Calculated properties

At the DFT-r2SCAN level, Gd₄Rb₃CsSe₈ (space group R3̄m) shows a harmonic mean of the directional hole effective masses of 0.442 mₑ, a polycrystalline shear modulus in the Voigt-Reuss-Hill approximation of 23.00 GPa, a Young's modulus (Voigt–Reuss–Hill average) of 57.36 GPa, an elastic constant C11 of 72.38 GPa, an elastic constant C12 of 20.06 GPa and an elastic constant C13 of 22.02 GPa.
According to DFT (LDA), Mo₃S₂SeTe₃ (space group Cm) has a harmonic mean of the directional hole effective masses of 1.094 mₑ.